Simulation summary

Formula & Theory & Clean-limit London penetration depth [nm] & Coherence length ξ of the defect-free superconductor [nm] & Superconducting gap variation over the Fermi surface [%] \\
\hline
SnMo₆S₈ Chevrel phase & DFT-PBEsol & 147 & 14 & 14 \\